hexagonal Os (P6_3/mmc, hexagonal), indium on an osmium site at an I2-type (0001) stacking fault by DFT-r2SCAN → Bader charge of In (on the site nearest the fault plane) 0.74 e, distance from In to its nearest atom (on the site nearest the fault plane) 2.792 Å, Bader charge of In (far from the fault) 0.77 e, distance from In to its nearest atom (far from the fault) 2.752 Å, relaxation volume (far from the fault) 5.0 Å³